[r²SCAN+rVV10] C10H10F2N2O4 (space group P21): DOS effective mass md* of the conduction band = 12 m_0, Nc at 300 K = 9.8e+20 cm^-3, energy difference between the first and second conduction bands = 0.12 eV, effective mass of a hole (m*h) = 27 m_0, density of states effective mass of holes = 21 m_0, VB effective density of states at 300 K = 2.5e+21 cm^-3